compound; symmetry; case; functional; result
AuAgPd2In; R3m, #160; -; MACE-MPA-0 (machine-learned potential); "elastic modulus C44 28.09 GPa; ν (Hill average) 0.389; vL (polycrystal) 3.358 km/s; speed of sound (shear waves, polycrystal) 1.433 km/s; Debye temperature derived from elastic moduli 184.6 K"
InCr4NiSe8; F-43m, #216; +1.5% uniaxial strain along [001]; PBEsol+DMFT; "largest long-lived d-shell local moment in the paramagnetic state 3.253 Bohr magnetons; max. instantaneous d moment 3.467 Bohr magnetons"
Ba2PtFeZn6; Fm-3m, #225; at 4 GPa; MGGAC; computed band gap Eg 0.00 eV
CoAu2PdIn; P3m1; -; r2SCAN; "D(E) averaged from about 0.2 eV below to about 0.2 eV above EF 1.036 states/eV per atom; spin polarization near EF -66.25 %; largest on-site spin moment 1.777 Bohr magnetons"